DFT results

With GGA-PBE, we obtain for the (11-20) face of hexagonal tungsten trioxide [P6/mmm, No. 191] (8.7 Å film) an average nearest-neighbor distance of 1.920 Å, a vertical distance between the film's topmost and bottommost nuclei of 6.947 Å and a shortest interatomic contact of 1.857 Å.

With DFT-LDA, we obtain for the (0001) face of Co1 Ni3 [P63/mmc, No. 194] (6.0 Å film) (remark: doubtful: it includes the strain energy of another functional's geometry) a specific surface energy of 2.5 J m-2.

With GGA-PBE, we obtain for As_{Ru}^{0} in löllingite-type ruthenium diarsenide (24-atom cell, Ru-rich) a defect formation energy of 4.3 eV.

With GGA-PBEsol, we obtain for C5 Nb2 Ta3 [I4/mmm, No. 139] (remark: doubtful) an electronic density of states near the Fermi level (within about 0.4 eV) of 0.337 states/eV per atom.

Calculations on the (010) face of Nb3 O8 Ti1 [Cmmm, No. 65] (3.5 Å film) with MACE-MPA-0 (machine-learned potential) yield a specific surface energy of 1.2 J m-2.

Calculations on an ultrathin sheet of Mo4 S3 Se4 Te1 with GGA-PBE (remark: doubtful) yield an electron affinity (EA) of 5.3 eV.

With GGA-PBEsol, we obtain for the (10-11) face of GST124 [R-3m, No. 166] (7.3 Å film) a work function of 4.9 eV.

Calculations on the (100) face of Al2 Ru1 [I4/mmm, No. 139] (12.5 Å film) with GGA-PBEsol yield a specific surface energy of 2.7 J m-2.